First-principles data

With vdW-DF-cx, we obtain for HfSb2 (space group P4/nmm) an electronic density of states near the Fermi level (within about 0.4 eV) of 0.356 states/eV per atom.
Calculations on Hf3Zr3Ge2N (space group P31m) (1 + 1 superlattice) with HSE06 hybrid DFT yield an electronic density of states near the Fermi level (within about 0.4 eV) of 0.575 states/eV per atom.
With DFT (PBEsol), we obtain for HfZrZnN (space group Amm2) (1 + 1 superlattice) an electronic density of states near the Fermi level (within about 0.4 eV) of 0.429 states/eV per atom.
With r2SCAN+rVV10, we obtain for Ni4Ti (space group R-3m) an electronic density of states near the Fermi level (within about 0.4 eV) of 1.157 states/eV per atom, a spin polarization near the Fermi level of -47.21 % and a largest single-site spin moment (m_max) of 0.810 μ_B.